Computed values

At the DFT (PBEsol) level, ordered SnPbSe0.5Te1.5 (Cmmm) (at 3 GPa) shows a cell volume per atom of 29.4 Å³ per atom. According to r2SCAN meta-GGA, Co2PtNi3 (P3m1) (-1.2% biaxial strain in the (0001) plane) has an average DOS within approximately ±0.2 eV of the Fermi level of 1.058 states/eV per atom, a spin polarisation of the electronic states near the Fermi level of -74.42 % and a maximum atom-resolved spin moment of 2.070 Bohr magnetons. At the r2SCAN meta-GGA level, LaYRh2In4 (C2/m) (at 1.5 GPa) shows a cell volume per atom of 22.1 Å³ per atom. According to rev-vdW-DF2, ordered GeSe0.75Te0.25 (Pm) (+1.6% uniaxial strain along [010]) has a cell volume per atom of 24.8 Å³ per atom.